DFT results

LAK on r²SCAN geometries predicts that a Ga atom (bonded to 5 O at 1.87 to 1.98 Å) (the lower in coupling of 2 such) in Ga$_2$O$_3$ in the amorphous phase (quenched, defect-free, sample ID 6) (remark: such values missed their lab check; a learned potential made the glass) has a ⁷¹Ga quadrupole coupling constant (C_Q) of -15.0 MHz.
LAK on r²SCAN geometries predicts that a Ga atom (bonded to 4 O at 1.82 to 1.91 Å) in amorphous In-Ga-Zn oxide (In:Ga:Zn = 1:4:1) (defect-free, quenched sample 8) (remark: such values missed their lab check; a learned potential made the glass) has a ⁷¹Ga quadrupole coupling constant (C_Q) of 15.3 MHz.
LAK on r²SCAN geometries gives a Ga atom (bonded to 4 O; to 5 O without the defect; 2.30 Å from the defect) at an O vacancy holding one H (charge +1; as H on metal; the missing O was bonded to 2 In and 2 Ga; nearest metals Ga at 1.8 Å, In at 2.2 Å, Ga at 2.3 Å, In at 2.4 Å and Ga at 3.4 Å) in non-crystalline In-Ga oxide of metal composition In:Ga = 2:1 (remark: such values missed their lab check; a learned potential made the glass; the structure isn't a minimum in HSE06) a ⁷¹Ga quadrupole coupling constant (C_Q) of 37.2 MHz.
DFT (r2SCAN) gives a Ga atom (bonded to 4 O; to 5 O without the defect; 2.90 Å from the defect) at interstitial H (charge +1; as a hydroxyl; nearest metals Ga at 2.5 Å, In at 2.6 Å, In at 2.7 Å, In at 2.8 Å and In at 2.8 Å) in amorphous In-Ga-Zn-O (In:Ga:Zn = 3:2:1) (remark: such values missed their lab check; a learned potential made the glass) a ⁷¹Ga quadrupole coupling constant (C_Q) of -26.8 MHz and a quadrupolar asymmetry parameter η$_Q$ of 0.50.
LAK on r²SCAN geometries predicts that a Ga atom (with a share of the trapped electrons; neighbours O at 1.89, 1.94 and 1.95 Å; nearest metal In at 2.62 Å; 2.57 Å from the defect) at interstitial H (charge -1; as a hydroxyl; nearest metals In at 2.5 Å, Ga at 2.6 Å, Ga at 2.6 Å, In at 3.0 Å and Ga at 3.2 Å) in non-crystalline In-Ga oxide of metal composition In:Ga = 1:5 (remark: such values missed their lab check; a learned potential made the glass; metals trap two of the electrons, and in HSE06 such forms are almost never as stable as charge +1) has a ⁷¹Ga quadrupole coupling constant (C_Q) of -18.5 MHz and a quadrupolar asymmetry parameter η$_Q$ of 0.49.
HSE06 on r²SCAN geometries gives a Ga atom (bonded to 5 O; 3.78 Å from the defect) at interstitial H (charge -1; as a hydroxyl; nearest metals Zn at 2.3 Å, Ga at 2.5 Å, Ga at 3.1 Å, Zn at 3.4 Å and Ga at 3.4 Å) in non-crystalline Ga-Zn oxide of metal composition Ga:Zn = 2:1 (remark: such values missed their lab check; a learned potential made the glass; metals trap two of the electrons) a ⁷¹Ga quadrupole coupling constant (C_Q) of -11.1 MHz.
LAK on r²SCAN geometries predicts that a Ga atom (bonded to 4 O; 3.59 Å from the defect) at an O vacancy (charge 0; the missing O was bonded to 2 In and 1 Ga; nearest metals In at 1.8 Å, Ga at 1.8 Å, In at 2.5 Å, Ga at 3.6 Å and Ga at 3.6 Å) in non-crystalline In-Ga oxide of metal composition In:Ga = 1:2 (remark: such values missed their lab check; a learned potential made the glass) has a ⁷¹Ga quadrupole coupling constant (C_Q) of 19.7 MHz.
DFT (r2SCAN) predicts that a Ga atom (bonded to 4 O; 3.56 Å from the defect) at an O vacancy (charge +2; the missing O was bonded to 2 Ga and 1 Zn; nearest metals Ga at 1.6 Å, Ga at 2.4 Å, Zn at 2.8 Å, Ga at 3.4 Å and Ga at 3.6 Å) in amorphous Ga-Zn oxide (Ga:Zn = 5:1) (remark: such values missed their lab check; a learned potential made the glass) has a ⁷¹Ga quadrupole coupling constant (C_Q) of 19.4 MHz and a quadrupolar asymmetry parameter η$_Q$ of 0.58.
HSE06 on r²SCAN geometries gives a Ga atom (bonded to 4 O; 3.91 Å from the defect) at interstitial H (charge +1; as a hydroxyl; nearest metals Ga at 2.3 Å, Ga at 2.5 Å, Ga at 2.5 Å, Ga at 2.9 Å and Zn at 3.0 Å) in amorphous In-Ga-Zn oxide (In:Ga:Zn = 2:3:1) (remark: such values missed their lab check; a learned potential made the glass; includes a lasting rearrangement of the glass) a ⁷¹Ga quadrupole coupling constant (C_Q) of -17.2 MHz.
DFT (r2SCAN) predicts that a Ga atom (bonded to 4 O; 2.94 Å from the defect) at an O vacancy holding two H (charge +2; as one H on metal and a hydroxyl; the missing O was bonded to 2 Ga and 1 Zn; nearest metals Ga at 1.7 Å, Zn at 2.1 Å, Ga at 2.9 Å, Ga at 3.1 Å and Zn at 3.3 Å) in amorphous In-Ga-Zn-O (In:Ga:Zn = 1:2:1) (remark: such values missed their lab check; a learned potential made the glass; includes a lasting rearrangement of the glass) has a ⁷¹Ga quadrupole coupling constant (C_Q) of -16.5 MHz and a quadrupolar asymmetry parameter η$_Q$ of 0.57.
LAK on r²SCAN geometries gives a Ga atom (bonded to 5 O at 1.86 to 2.03 Å) in non-crystalline In-Ga oxide of metal composition In:Ga = 3:1 (quenched, defect-free, sample ID 7) (remark: such values missed their lab check; a learned potential made the glass) a ⁷¹Ga quadrupole coupling constant (C_Q) of 24.2 MHz.
HSE06 on r²SCAN geometries predicts that a Ga atom (bonded to 4 O; 3.46 Å from the defect) at interstitial H (charge +1; as a hydroxyl; nearest metals Ga at 2.3 Å, Zn at 2.4 Å, Zn at 2.5 Å, Ga at 2.7 Å and Ga at 2.8 Å) in non-crystalline Ga-Zn oxide of metal composition Ga:Zn = 1:1 (remark: such values missed their lab check; a learned potential made the glass) has a ⁷¹Ga quadrupole coupling constant (C_Q) of 37.4 MHz.